Formula  Symmetry  Functional  Result
Y2InGa2Sb5  I4mm  OFR2  formation energy -0.41 eV/atom
C8H8BrNTe2  P21, no. 4  EV93  density of states within about 0.4 eV of the Fermi level 0.096 states/eV per atom
CoAg6Cu5  Immm  GGA-PBEsol  volume 14.0 Å³/atom
YAlB2O6  R-3, no. 148  optB86b-vdW  computed smallest direct gap 5.610 eV